Calculated properties

Compound & Symmetry & Theory & Result \\
\hline
monoclinic Ir1 Nd2 O6 Zn1 & P2_1/c, monoclinic & r2SCAN with the gap of HSE06, with independent particles & optical constant k of the film at 193 nm 1.03; optical constant n of the film at a wavelength of 193 nm 2.74; film thickness required to reach an optical density of 3 at 193 nm 99 nm \\
monoclinic Be$_{5}$Te$_{3}$Se$_{2}$(22$\bar{3}$) surface & C2, monoclinic & r2SCAN+rVV10 & surface energy per unit area 0.61 J/m^2 \\
NaLiSi2O5·2H2O & C2/c & HSE & calculated minimum direct band gap 6.89 eV \\
monoclinic Cs$_{3}$BAsP & Cc, monoclinic & Boltzmann equation in r2SCAN & coherence fraction κ$_{C}$/(κ$_{P}$ + κ$_{C}$) at 300 K from r2SCAN BTE calculations 30.49 %; r2SCAN Boltzmann-transport lattice thermal conductivity anisotropy (highest/lowest direction) at 300 K 1.42; lowest principal lattice thermal conductivity at 300 K from the phonon Boltzmann equation with r2SCAN force constants 0.29 W m-1 K-1; average phonon broadening relative to mode frequency at 300 K from the BTE with the r2SCAN functional 7.93 %; r²SCAN-calculated mean κ$_{ph}$ at 300 K 0.349 W m-1 K-1 \\